According to r²SCAN+rVV10, IrSrBaSi (R3m) has a principal EFG component V_zz at the Ba site of -14.1 ×10²¹ V/m², an EFG asymmetry (Ba) of 0.00, a Ba NQCC (absolute value) of 80.6 MHz, a position of the highest-frequency peak in the barium NQR spectrum of 40.3 MHz, a principal EFG component V_zz at the Sr site of -3.53 ×10²¹ V/m² and an EFG asymmetry (Sr) of 0.00. According to r²SCAN, α-YSF (P4/nmm) has a principal EFG component V_zz at the F site of 1.52 ×10²¹ V/m² and an EFG asymmetry (F) of 0.00.